{"formula": "calcium tin oxide", "sg": "R-3", "case": "+2% equibiaxial strain in (0001), other strain components zero", "xc": "r²SCAN", "remark": "without LO-TO splitting", "highest optical phonon frequency at Γ [cm-1]": 593}
{"formula": "ordered In0.5Al0.5P0.5As0.5", "sg": "P3m1", "xc": "GGA-PBEsol", "stiffness matrix element C33 [GPa]": 140.8, "stiffness matrix element C44 [GPa]": 27.67, "ν_VRH": 0.288, "Vickers hardness (empirical model) [GPa]": 5.170, "longitudinal wave velocity of the polycrystalline aggregate [km/s]": 5.191, "v_t (polycrystal) [km/s]": 2.833}